DFT results

crystal  symmetry  case  functional  remark  result
MgZn2N2  P-3m1  (10-11) surface, 7.7 Å film  hybrid DFT (HSE06)  -  IP 4.42 eV
AgAsGa2Se2 (1 0 0)  I-4m2, tetragonal  8.0 Å thick  r2SCAN+D4  -  IP 4.55 eV
GeS5Sc5  C2/m, monoclinic  -  hybrid DFT (HSE06)  -  N(E) within ~0.4 eV of E_F 0.179 states/eV per atom
C2SbSnZr4 (11-20)  P-6m2, hexagonal  8.4 Å thick  DFT (PBEsol)  -  specific surface energy 1.97 J/m2
spinel Mg2O4V  -  -  DFT (LDA)  -  N(E) within ~0.4 eV of E_F 0.378 states/eV per atom; degree of spin polarisation around E_F 97.54 %; maximum local spin moment 0.925 μB
HgSSe2Zn2  Pm, monoclinic  neutral mercury antisite on the sulfur site (next to 3 Hg and 1 Zn), 24 atoms/cell  TM  doubtful  computed electronic gap between occupied and empty levels 0.193 eV
O3PbRb2 (1 0 0)  Pnma, orthorhombic  9.1 Å thick  hybrid DFT (HSE06)  -  IP 4.94 eV
Al3As5BGa  R3m, rhombohedral  -  hybrid DFT (HSE06)  -  computed minimum direct band gap 0.837 eV
OSi3Ti5  P6_3/mcm, hexagonal  titanium-site zirconium (8-fold site), 5% Zr doping  DFT (PBEsol)  -  N(E) within ~0.4 eV of E_F 0.547 states/eV per atom
Li2O (0 0 1)  P4_2/mnm, tetragonal  4.6 Å thick  GW (G0W0@r2SCAN)  -  computed minimum direct band gap 5.546 eV
SSeTa  -  neutral missing sulfur atom in a sheet, 36 atoms/cell  DFT (r2SCAN)  -  thickness between the outermost atoms 3.319 Å; average outward movement of the atoms coordinating the defect site 0.327 Å; maximum displacement of a host atom from its unrelaxed position 1.120 Å
AgCu5 (0 1 0)  Cmmm, orthorhombic  10.9 Å thick  DFT (r2SCAN)  -  specific surface energy 1.79 J/m2
AlCu4Ga3Zn2  Pmm2, orthorhombic  -  DFT (PBEsol)  -  volume 14.3 Å³ per atom
Ba3Bi4Li4  C2/m, monoclinic  bismuth-site germanium (6-fold site), 1 out of 12  DFT (PBEsol)  -  ΔE_sub 1.60 eV
K2O2Pb  P-1, triclinic  oxygen-site nitrogen (site 1 of 4), 1 out of 16  DFT (PBEsol)  doubtful  computed maximum gap around the Fermi energy 1.130 eV
CdZn2S3  Cm  -  DD-RSH-CAM  -  computed maximum gap around the Fermi energy 3.444 eV; computed electronic gap between occupied and empty levels 3.444 eV